Simulation summary

| crystal | system | method | remark | reactive adsorption energy from the gas (negative if exothermic) [eV] |
|---|---|---|---|---|
| atomic N adsorbed on diamond(111), with one H on each top C atom | coverage 1.14 per nm², reacted: NH (with H from the surface, on C) | ωB97M-V//r2SCAN+rVV10 | not checked against measurements; other products may be lower | -2.74 |
| NF3 adsorbed on bare monoclinic HfO2(001) | coverage 0.95 per nm², reacted: split into N (on O) and 3 × F (on Hf), 3 F-N bonds opened | r2SCAN+rVV10 | not checked against measurements; the surface is metastable, as it has a lower form; other products may be lower | -8.55 |
| trimethylindium (TMI) on pristine IrO$_{2}$(110) | coverage 0.83 per nm², reacted: split into InCH3 (on Ir and O), CH3 (on O) and CH3 (on Ir), 2 In-C bonds opened | rev-vdW-DF2 | the same calculation in r2SCAN+rVV10 missed its lab check; distant slab atoms move, so it may depend on the cell's size; the thin slab distorts | -4.91 |
| NF$_{3}$/In$_{0.5}$Ga$_{0.5}$As(110), clean surface | coverage 0.69 per nm², reacted: split into NF2 (on As) and F (on Ga and In), 1 F-N bond opened | HSE06-D3//r2SCAN+rVV10 | the same calculation in r2SCAN+rVV10 missed its lab check; the alloy is an ordered stand-in; other products may be lower | -2.06 |
| F$_{2}$ adsorbed on hydroxylated wurtzite ZnO(10$\bar{1}$0), with 3.0 terminal OH, 3.0 bridging OH and 3.0 H$_{2}$O per nm² | coverage 0.75 per nm², reacted: split into OHF (with OH from the surface, unbound) and F (on Zn), 1 F-F bond opened | RPBE-D3//r2SCAN+rVV10 | not checked against measurements; other products may be lower | -1.95 |
| GaEt3 adsorbed on fluorinated β-Ga2O3(010), with 2.9 terminal F and 8.7 bridging F per nm² | coverage 0.73 per nm², reacted: split into GaC4H10 (on F) and C2H5 (on Ga), 1 Ga-C bond opened | RPBE-D3//r2SCAN+rVV10 | not checked against measurements; the surface is metastable, as it has a lower form; other products may be lower | -2.48 |
| AlEt3 adsorbed on Si0.5Ge0.5(100)-(2×1), with one Cl on each dimer atom | coverage 0.82 per nm², reacted: split into AlC4H10Cl (with Cl from the surface, unbound) and C2H5 (on Si), 1 Al-C bond opened | r2SCAN+rVV10 | not checked against measurements; one random arrangement of the alloy; counts from the monomer, though the vapour can be largely dimers; other products may be lower | -1.85 |
| SiH2(NEt2)2 adsorbed on bare Cu2O(111) | coverage 0.81 per nm², reacted: split into SiC8H21N2 (on Cu and O) and H (on Cu), 1 Si-H bond opened | r2SCAN+rVV10 | not checked against measurements; other products may be lower | -3.21 |
| OH adsorbed on bare TiC(100) | coverage 0.82 per nm², reacted: split into O (on C and Ti) and H (on C), 1 O-H bond opened | vdW-DF2 | the same calculation in r2SCAN+rVV10 missed its lab check; other products may be lower | -3.28 |
| BCl$_{3}$/RuO$_{2}$(110), clean surface | coverage 0.85 per nm², reacted: split into BCl2 (on O and Ru) and Cl (on Ru), 1 B-Cl bond opened | vdW-DF2 | the same calculation in r2SCAN+rVV10 missed its lab check; other products may be lower | -2.60 |
| CF2 adsorbed on amorphous Ta2O5 with 4.7 OH per nm² | coverage 0.79 per nm², reacted: CHF2 (with H from the surface, on O) | ωB97M-V//r2SCAN+rVV10 | not checked against measurements; one small patch, and a learned potential made the glass; the surface is metastable, as it has a lower form; other products may be lower | -3.18 |
| Hf(NEtMe)4 adsorbed on hydroxylated rutile SnO2(110), with 4.7 terminal OH and 4.7 bridging OH per nm² | coverage 0.58 per nm², reacted: HfC12H33N4 (with H from the surface, on O) | rev-vdW-DF2//r2SCAN+rVV10 | not checked against measurements; depends on the slab's thickness; other products may be lower | -1.93 |
| MoO$_{2}$Cl$_{2}$ on clean monoclinic ZrO$_{2}$(001) | coverage 0.93 per nm², reacted: split into MoO2Cl (on O and Zr) and Cl (on Zr), 1 Mo-Cl bond opened | RPBE-D3//r2SCAN+rVV10 | not checked against measurements; the surface is metastable, as it has a lower form; other products may be lower | -2.75 |